orthorhombic BaLaCuSe3 (Pnma, orthorhombic)
functional: r2SCAN+rVV10
isochoric specific heat at 298 K: 0.252 J/(g K)

CaAl12O19 (P63mc)
functional: DFT (r2SCAN)
isochoric specific heat at 298 K: 0.770 J/(g K)

chernovite (yttrium arsenate)
functional: DFT (r2SCAN)
isochoric specific heat at 298 K: 0.481 J/(g K)

rhombohedral Ba2PCl (R-3m, rhombohedral)
functional: r2SCAN+rVV10
isochoric specific heat at 298 K: 0.283 J/(g K)

orthorhombic cobalt(II) carbonate (CoCO3) (Pnma, orthorhombic)
functional: r2SCAN+U
isochoric specific heat at 298 K: 0.649 J/(g K)

trigonal Ca2SnBr6 (P-31m, trigonal)
functional: r2SCAN+rVV10
isochoric specific heat at 298 K: 0.321 J/(g K)

Mg6PdO8 (Fm-3m)
functional: DFT (r2SCAN)
isochoric specific heat at 298 K: 0.721 J/(g K)

Ba2InGaS5 (Cmc21)
functional: r2SCAN+rVV10
isochoric specific heat at 298 K: 0.337 J/(g K)

orthorhombic Cs2LiLa(BO3)2 (Pbcm, orthorhombic)
functional: DFT (r2SCAN)
isochoric specific heat at 298 K: 0.402 J/(g K)

monoclinic InSb2S4Cl (C2/m, monoclinic)
functional: r2SCAN+rVV10
isochoric specific heat at 298 K: 0.356 J/(g K)

rhombohedral ZnNi3O7 (R-3, rhombohedral)
functional: r2SCAN+U
isochoric specific heat at 298 K: 0.524 J/(g K)

orthorhombic strontium bromide (SrBr2) (Pnma, orthorhombic)
functional: r2SCAN+rVV10
isochoric specific heat at 298 K: 0.296 J/(g K)

monoclinic AgSnO(PO4) (C2/c, monoclinic)
functional: DFT (r2SCAN)
isochoric specific heat at 298 K: 0.417 J/(g K)

monoclinic TlCu(SeO4)(OH) (P21/m, monoclinic)
functional: r2SCAN+rVV10
isochoric specific heat at 298 K: 0.377 J/(g K)

monoclinic Ba2Gd2Si4O13 (C2/c, monoclinic)
functional: DFT (r2SCAN)
isochoric specific heat at 298 K: 0.401 J/(g K)

monoclinic CuAu2F8 (P21/c, monoclinic)
functional: DFT (r2SCAN)
isochoric specific heat at 298 K: 0.376 J/(g K)

kaolinite (Al2Si2O5(OH)4)
functional: r2SCAN+rVV10
isochoric specific heat at 298 K: 0.921 J/(g K)

orthorhombic ordered CsBr0.8Cl0.2 (Immm, orthorhombic)
functional: r2SCAN+rVV10
isochoric specific heat at 298 K: 0.242 J/(g K)

rhombohedral Sr3Bi2Se6 (R-3m, rhombohedral)
functional: r2SCAN+rVV10
isochoric specific heat at 298 K: 0.231 J/(g K)

triclinic BiMgO(AsO4) (P-1, triclinic)
functional: DFT (r2SCAN)
isochoric specific heat at 298 K: 0.383 J/(g K)

monoclinic Mg2MnTe3 (Cc, monoclinic)
functional: r2SCAN+rVV10
isochoric specific heat at 298 K: 0.291 J/(g K)

LiCeO2 (P21/c)
functional: r2SCAN+U
isochoric specific heat at 298 K: 0.456 J/(g K)

tetragonal LiAgGa2Te4 (I-4, tetragonal)
functional: r2SCAN+rVV10
isochoric specific heat at 298 K: 0.247 J/(g K)

tetragonal KSrAsO4·8H2O (I41md, tetragonal)
functional: DFT (r2SCAN)
isochoric specific heat at 298 K: 0.974 J/(g K)